| Compound | Symmetry | System | Functional | Remark | Result |
|---|---|---|---|---|---|
| methylated amorphous SiO2 (a model of SiOCH), with 2.8 Si-CH3 and 1.4 OH per nm² | - | GeCl4 adsorbed, 1.45 nm² cell, gas at 10 Pa | transition-state theory on HSE06-D3(BJ)//r²SCAN+rVV10 | not checked against measurements; one patch of a glass that a learned potential made; the slab may have a lower form | log10 θ_mol,eq (fractional, non-reactive) at 250 °C -6.9 |
| zinc-blende InP | F-43m | Re on In's site, neutral, 1e20 defects/cm³ | PBEsol (partly with r²SCAN force constants) + T-matrix and Boltzmann transport | the same calculation in r2SCAN missed its lab check; from a small supercell, whose images affect the defect strongly | lattice thermal conductivity (T = 300 K, boundary mean free path Λ_b = 20 nm) 3.64 W m⁻¹ K⁻¹; lattice thermal conductivity (T = 300 K, boundary mean free path Λ_b = 100 nm) 7.97 W m⁻¹ K⁻¹; lattice thermal conductivity (T = 300 K, boundary mean free path Λ_b = 1000 nm) 16.5 W m⁻¹ K⁻¹ |
| alpha-GaN | - | interstitial Cl atom (Cl_i) | HSE06 | a lower state may be missing; the host's gap may be too narrow; this method missed its lab check | (+1/-1) thermodynamic transition level above the valence band edge 2.63 eV; (+1/-1) thermodynamic transition level below the conduction band edge 0.58 eV |
| gas-phase EI fragmentation SF3 + e⁻ → [SF2]⁺ + F + 2e⁻ | - | - | ωB97M-V//ωB97X-D3(BJ) | not checked against measurements | E_th (thermochemical, 0 K) 12.44 eV |
| reactant complex of the gas-phase protolysis WOCl4 + (CH3)3CNH2 → WO((CH3)3CNH)Cl3 + HCl | - | singlet spin state | ωB97X-D3(BJ) | - | S_rel (298 K, 1 bar, separated reactants as zero) -179.5 J/(mol K); net charge of the first reactant fragment from Hirshfeld population analysis -0.16 e |
| reaction acac* → CH3C(O)CHC(CH2)O* + H* on Sc/Si-terminated ScSi(010) (axes c < a < b) | - | acac: acetylacetonate | rev-vdW-DF2 | this method missed its lab check; the program warned about an electronic state | activation barrier relative to the adsorbed reactant 0.62 eV |
| a Si dangling bond (backed by three Si) near the interface of Hf0.5Zr0.5O2/SiO2 on Si(001) | - | 0.6 Å into the Si from interface 1, the upper (001) face of Si against SiO2 | TASK | one site in one model; one charge is only metastable; the same calculation in HSE06 failed its lab check | ε(+1/0) − E_VBM, Si -0.33 eV |
| fluorinated (110) face of rutile-phase SnO2 with, per square nanometer, 4.7 terminal and 4.7 bridging fluorine atoms and an additional 4.7 adsorbed HF | - | removal of one surface atom as H2O(g), 1.29 nm^2 surface supercell | rev-vdW-DF2//r²SCAN+rVV10 | not checked against measurements; a rebuilt layer, which a real surface needn't reach; an upper bound; sensitive to the slab's thickness | E_rem, lowest value among the sites found, any ligands sourced from the surface 0.96 eV |
| cation-codoped polar orthorhombic HfO2 containing Sc (12.5% of cation sites) and Ta (12.5% of cation sites) | - | 0 GPa, Hf24Sc4Ta4O64 quasirandom supercell, single configuration | LDA | - | average low-frequency dielectric constant at constant strain 22.1; static relative permittivity ε_r along the long axis a at constant strain 20.1; ε_22^S (static) 24.5; static dielectric constant parallel to the polarization axis c at constant strain 21.9 |
| adsorbate-free Ru(0001) | - | C atom (bonded to 3 H and C; one of 3 alike) of intact adsorbed tBuCOOH, θ = 0.99 nm⁻² | RPBE ΔSCF on r²SCAN+rVV10 geometries | its lab check passed, but had no case like this; the hole is probably overscreened in this small cell; a charge-transfer final state, so the main line may lie higher | carbon 1s electron binding energy below the Fermi level after calibration against a single experimental peak 285.63 eV |
| gas-phase dissociation Zr(NH2)2(NMe2) → Zr(NH2)(NMe2) + NH2 | - | - | PBE0-D3(BJ)//ωB97X-D3(BJ) | not checked against measurements; a ground state's spin is unsure | 0 K bond dissociation energy 4.44 eV |
| tetragonal TaP | I41md, #109 | unsupported nanowire of diameter 0.77 nm with its axis along [110], made, periodic Ta7P7 cell of 14 atoms, current parallel to the wire, at 300 K | PBEsol + non-self-consistent spin-orbit coupling on rescaled r²SCAN geometries | not checked against measurements; partly reconstructed from the ideal cut | conductance in the ballistic limit 2.39 G₀; ballistic conductance per unit cross-sectional area 0.400 ×10¹⁵ S/m²; ballistic conductance per area normalized to the bulk value 10.5; fraction of bulk conductivity at the same constant scattering time 7.72 |